DFT results

formula	space group	system	functional	remark	result
gaseous MnCp(CO)(NCMe)	-	name: (acetonitrile)(carbonyl)(cyclopentadienyl)manganese	ωB97X-D3(BJ)	a ground state's spin is unsure	minimum Mn–C distance between central atom and ligand 1.785 Å; maximum Mn–C distance (central atom to ligand) 2.218 Å; d(Mn–N) 1.966 Å; C–Mn–Cg angle (Cg = Cp ring centroid) 128 degrees; C–Mn–N angle 99 degrees; angle at Mn between the Cp ring center and N 133 degrees
elementary step Si3H8* → SiH3SiH2SiH2* + H* on tetragonal MoSi2(112) (Si termination) with N(CH3)2 pre-adsorbed at 4.0 per nm²	-	in-plane cell area 1.24 nm²	r2SCAN+rVV10//rev-vdW-DF2	not checked against measurements	reaction energy at infinite separation of the adsorbed species -0.50 eV
4H-SiC	P63mc	Sc on Si's site next to a vacancy of Si, on the hexagonal site of Si and the quasi-cubic site of Si, net spin 3 μB at charge -2 and 2 μB at charge -3	DD-r2SCAN	the same atoms are lower as another defect; the spin is unsure; the pair isn't bound at some charges; such barriers missed their lab check, and real ones can be far lower	Marcus barrier height for electron trapping at the defect with charge -2 0.06 eV
Cu in fcc Ir: grain-boundary diffusion, Σ9 (221)[1-10] symmetric tilt	-	-	PBEsol	the same calculation in r2SCAN missed its lab check	E_segr vs the solute in its ground-state site in bulk Ir (<0 = bound) -0.22 eV